Crystal & Space group & Case & Theory & Remark & Result \\
\hline
InGeSe & R-3m & N on Se's site & r2SCAN+rVV10 with HSE06 band edges & - & trap level Et − Ev (0/−1) 0.02 eV; trap depth Ec − Et (0/−1) 0.72 eV \\
chalcopyrite CdGeP2 & I-42d, tetragonal & oxygen at the phosphorus position (OP) & DFT-HSE06 & further charges may be stable & trap level Et − Ev (+1/−1) 0.95 eV; trap depth Ec − Et (+1/−1) 0.72 eV \\